Simulation summary

Calculations on the cubic Nb₄InTe₄Se₄(001) surface [F4̄3m] (16.5 Å thick film) with r²SCAN yield an electronic density of states near the Fermi level (within about 0.2 eV) of 0.487 states/eV per atom.

Calculations on the hexagonal Nb₄AlC₂As(112̄0) surface [P6̄m2] (4.8 Å thick film) with HSE12s yield an electronic density of states near the Fermi level (within about 0.2 eV) of 0.470 states/eV per atom.

With AM05, we obtain for the (010) surface of Au3CuGa2 [Pmmn] (10.7 Å film) an electronic density of states near the Fermi level (within about 0.2 eV) of 0.324 states/eV per atom.

Calculations on the (11-20) surface of TiTa2Ru4Al [R-3m] (6.5 Å film) with r2SCAN+SOC yield an electronic density of states near the Fermi level (within about 0.2 eV) of 0.719 states/eV per atom.

Calculations on the tetragonal SrAu₂Ge₂(110) surface [P4/nmm] (4.4 Å thick film) with HSE12s (remark: doubtful) yield an electronic density of states near the Fermi level (within about 0.2 eV) of 0.403 states/eV per atom.

With MS0, we obtain for the tetragonal HfAgZn(100) surface [P4/nmm] (7.8 Å thick film) an electronic density of states near the Fermi level (within about 0.2 eV) of 0.836 states/eV per atom.

Calculations on the monoclinic LaNiO₃(010) surface [C2/c] (5.4 Å thick film) with r²SCAN yield an electronic density of states near the Fermi level (within about 0.2 eV) of 0.237 states/eV per atom, a spin polarization around the Fermi energy of 5.78 % and a maximum atom-resolved spin moment of 0.880 μB.

With r²SCAN, we obtain for the (110) surface of MgSc4Ag5 [P4/mmm] (9.4 Å film) an electronic density of states near the Fermi level (within about 0.2 eV) of 0.840 states/eV per atom.